Crystal & Space group & Case & Theory & Remark & Result \\
\hline
YAlS3 & Pnma & (121) surface & r2SCAN & - & ionization energy 6.21 eV \\
Ta3B2S3 & P3m1, no. 156 & - & r2SCAN & - & volume 14.8 Å³ per atom \\
(10-14) MgNiO3 surface & R-3, no. 148 & nonmagnetic calculation & r²SCAN+rVV10 & may be polar & surface energy 2.00 J/m² \\
AgIr3O8 & P2, no. 3 & - & r2SCAN & - & largest atomic moment 0.40 μB; magnetisation 0.00 T; size of the spin polarisation at Fermi level 0.00 %; lead of parallel spins over the best other order -8 meV per magnetic atom \\
ScPt2Ga4 & P6_3/mmc, no. 194 & - & r2SCAN & - & bulk modulus 126 GPa \\
CdInAlSiP4 & Pc, no. 7 & - & HSEsol & - & theoretical band gap 2.10 eV \\
(10-10) Mn5Si3-type Zr5Si3 surface & - & - & r2SCAN & - & surface energy 2.16 J/m² \\
Fe3Co4Ni8Ga & I4/mmm, no. 139 & - & r2SCAN & - & magnetic moment 1.26 μB per atom \\
Hf2O3Se & P2_1, no. 4 & gap: HSE06, wavelength: 589, thickness: 500 & r²SCAN+rVV10 with independent particles and HSE06's gap, at 589 nm & - & refractive index at 589 nm, if that lies below the direct gap 2.47; birefringence at 589 nm, if that lies below the direct gap 0.112 \\
Li3MgGeP3 & Cc, no. 9 & bands: hse06, direction: fastest, kelvin: 300, field: 100, length: 50 & ensemble Monte Carlo (on r²SCAN's valleys corrected by HSE06) & - & electron mobility along the field by Monte Carlo 82 cm²/(V s) \\
Mg3NiO4 & R-3m & - & r²SCAN+U & - & volume 9.2 Å³ per atom \\
ZnBeO2 & I-42d, no. 122 & - & r2SCAN & - & theoretical band gap 3.35 eV \\